Al4P3As in Amm2, P_i⁰ center, pure-element reservoirs, 32-atom supercell / PBEsol+D3(BJ) (remark: doubtful: it includes the strain energy of another functional's geometry) / formation energy E_f: 2.81 eV
Cr6InSi in Pm-3, neutral Si vacancy, 32-atom cell, from the pure elements / r²SCAN / formation energy E_f: 4.04 eV
Sc2InN in Cmcm, v_Sc⁰ center (4-fold site), pure-element reservoirs, 32-atom supercell / MS-PBEl (remark: doubtful: it includes the strain energy of another functional's geometry) / formation energy E_f: 3.02 eV
MnFe4CoNi2 in P2/m, neutral Co-on-Fe antisite (next to 4 Fe, 4 Mn and 4 Ni), 32-atom cell, from the pure elements / PBEsol (remark: doubtful) / formation energy E_f: 0.06 eV
Hf2TiMo3N6 in P1, v_Mo⁰ center (site 3 of 3), pure-element reservoirs, 36-atom supercell / PBEsol / formation energy E_f: 1.48 eV
CaRu6P4 in P-6m2, neutral P vacancy (6-fold site), 33-atom cell, from the pure elements / PET-OMat-S (machine-learned potential) / formation energy E_f: 4.34 eV
Al4PAs3 in Pm, v_As⁰ center (site 3 of 3), pure-element reservoirs, 32-atom supercell / HSE06 / formation energy E_f: 4.57 eV
InGa5N4As2 in Cm, v_N⁰ center (site 2 of 4), pure-element reservoirs, 36-atom supercell / r²SCAN / formation energy E_f: 2.32 eV
Ga3Al5P5As3 in Cm, neutral P vacancy (site 1 of 5), 32-atom cell, from the pure elements / PBEsol / formation energy E_f: 3.31 eV
Pt12AuSb3 in P4/mmm, v_Pt⁰ center (site 1 of 5), pure-element reservoirs, 32-atom supercell / PET-OMAD-S (machine-learned potential) / formation energy E_f: 1.16 eV
Nb2FePtSn2 in I-42d, v_Nb⁰ center, pure-element reservoirs, 24-atom supercell / MS1 (remark: doubtful: it includes the strain energy of another functional's geometry) / formation energy E_f: 2.52 eV
Ru2Co3NiAl6 in Pmmm, neutral Ni-on-Ru antisite, 24-atom cell, from the pure elements / optB88-vdW (remark: doubtful: it includes the strain energy of another functional's geometry) / formation energy E_f: -0.02 eV
Pd3NiGe4 in Pm, neutral Pd-on-Ni antisite, 32-atom cell, from the pure elements / SevenNet-l3i5 (machine-learned potential) / formation energy E_f: -0.28 eV
CaIn2SnO6 in R3, H_i⁰ center, pure-element reservoirs, 30-atom supercell / TPSS (remark: doubtful: it includes the strain energy of another functional's geometry) / formation energy E_f: 1.16 eV
La2NiAu3Ge4 in P-4m2, neutral Ge vacancy (site 2 of 3), 30-atom cell, from the pure elements / r²SCAN / formation energy E_f: 0.27 eV
BaCa4Zn in P4/mmm, B_i⁰ center, pure-element reservoirs, 24-atom supercell / HSE06 (remark: doubtful: it includes the strain energy of another functional's geometry) / formation energy E_f: 1.17 eV